Calculated properties

[rVV10] Sn2Pt3SSe9 [P3m1, #156], neutral Se_Pt defect (site 1 of 3), relative to the pure elements, supercell of 45 atoms: formation energy = 1.64 eV
[MACE-MPA-0 (machine-learned potential)] RhNi [I41/amd, #141], neutral H_i defect, 36-atom host supercell, Rh-rich regime: formation energy = 0.01 eV
[MS1] Y3Si4 [Cmcm, #63], neutral Ne_i defect, 28-atom host supercell, Si-rich regime (remark: doubtful: it includes the strain energy of another functional's geometry): formation energy = 3.58 eV
[r2SCAN+D3(BJ)] TeSe2 [C2, #5], neutral O_i defect, 24-atom host supercell, Te-rich regime: formation energy = -0.25 eV
[PBEsol] ScIr2NiB [P4/mmm, #123], neutral Ni_Ir defect, relative to the pure elements, supercell of 30 atoms: formation energy = 0.36 eV
[MACE-MPA-0 (machine-learned potential)] Zr2FeAl3 [R-3m, #166], neutral V_Fe defect, relative to the pure elements, supercell of 24 atoms: formation energy = 1.49 eV
[vdW-DF3-opt2] In2GaP2As [I-4m2, #119], neutral Li_i defect, relative to the pure elements, supercell of 30 atoms (remark: doubtful: it includes the strain energy of another functional's geometry): formation energy = 0.01 eV
[HSE06] Sr2Pt4GaAl3 [P-4m2, #115], neutral V_Pt defect (site 2 of 3), relative to the pure elements, supercell of 30 atoms (remark: doubtful: it includes the strain energy of another functional's geometry): formation energy = 1.98 eV
[PBEsol] Co3Pd2Ni5 [Cm], neutral Ni vacancy (next to 4 Co and 8 Ni), 30-atom cell, from the pure elements: formation energy = 1.76 eV
[PET-MAD-S 1.6 (machine-learned potential)] Sc4PdZnAl2 [R-3m, #166], neutral Zn_Sc defect (next to 4 Al, 1 Pd and 3 Zn), relative to the pure elements, supercell of 32 atoms: formation energy = 0.96 eV
[PBEsol] RbKPdBr4 [Pmmm, #47], neutral V_Pd defect, relative to the pure elements, supercell of 28 atoms: formation energy = 2.69 eV
[PBEsol] Pb6SnSe7 [C2/m], neutral Pb-on-Se antisite (site 2 of 4), 42-atom cell, from the pure elements: formation energy = 2.73 eV
[SevenNet-l3i5+D3(BJ) (machine-learned potential)] Mg2Cd2ZnTe5 [I-4m2, #119], neutral V_Zn defect, relative to the pure elements, supercell of 50 atoms: formation energy = 1.40 eV
[r2SCAN] Ca3SbBr3 [Pm-3m, #221], neutral V_Sb defect, relative to the pure elements, supercell of 28 atoms: formation energy = 4.51 eV
[LDA] Ba3TaSn2O9 [P2/m, #10], neutral V_Ba defect (site 1 of 2), relative to the pure elements, supercell of 30 atoms (remark: doubtful: it includes the strain energy of another functional's geometry): formation energy = 5.43 eV
[r2SCAN+D3(BJ)-ATM] InGa7P5As3 [Cm, #8], neutral V_P defect (site 5 of 5), relative to the pure elements, supercell of 32 atoms: formation energy = 3.57 eV
[LDA] TiWPt2Al4 [Pmm2, #25], neutral V_Al defect (site 2 of 4), relative to the pure elements, supercell of 32 atoms (remark: doubtful: it includes the strain energy of another functional's geometry): formation energy = 2.57 eV
[vdW-DF-cx] Rb3PtH5 [P4/mbm, #127], neutral Rb_i defect, relative to the pure elements, supercell of 36 atoms (remark: doubtful: it includes the strain energy of another functional's geometry): formation energy = 1.46 eV
[SG4] Ba2Au3Sn4As [P-4m2, #115], neutral Au_i defect, relative to the pure elements, supercell of 30 atoms (remark: doubtful: it includes the strain energy of another functional's geometry): formation energy = 0.27 eV
[PBEsol] Hf5Co2Sb [Fmmm, #69], neutral Hf_Co defect, relative to the pure elements, supercell of 32 atoms (remark: doubtful: it relaxed to a cell whose proportions differ from the given one's by over 8%): formation energy = 2.40 eV
[PET-OMat-S (machine-learned potential)] chalcocyanite (CuSO4), neutral V_Cu defect, relative to the pure elements, supercell of 48 atoms (remark: not the ground state): formation energy = 2.67 eV
[HSE06] Mg4NiAu2 [R-3m, #166], neutral Au_Ni defect, relative to the pure elements, supercell of 28 atoms (remark: doubtful: it includes the strain energy of another functional's geometry): formation energy = -0.74 eV
[MACE-MPA-0 (machine-learned potential)] Ti3GaC [Cmmm], neutral Ti-on-Ga antisite, 30-atom cell, from the pure elements: formation energy = 1.03 eV
[HSE06] Y2Sc2BBr5 [C2/m], neutral Y-on-Sc antisite, 30-atom cell, from the pure elements (remark: doubtful: it includes the strain energy of another functional's geometry): formation energy = -0.19 eV